Computed values

[PW91] NiRuSi2 (P2_1), (001) surface, 4.6-Å-thick slab: WF = 4.48 eV
[DFT (PBEsol)] Mo2N3Zr (Cmc2_1), (010) surface, 15.0-Å-thick slab: WF = 4.09 eV
[DFT (LDA)] SSnTe3Zr, two-dimensional crystal (remark: doubtful): WF = 5.31 eV
[DFT (PBE)] ZnPtAs2 (R3m), (11-20) surface, 8.0 Å film: WF = 4.60 eV
[DFT (PBEsol)] GaAl2Sb3 (P3m1), (11-20) surface, 6.5 Å film (remark: doubtful): WF = 4.86 eV
[DFT (r2SCAN)] delta-titanium dihydride (Fm-3m), (111) surface, 15.3-Å-thick slab: WF = 4.06 eV
[DFT (PBE)] W2ReMoO8, sheet: WF = 4.92 eV
[DFT (PBEsol)] HfTi2Se6, sheet: WF = 5.35 eV